Mn substituting for Co in CoNiAs [F-43m] (1 in 8) was studied in PBEsol, where its ΔE_sub equals 0.20 eV.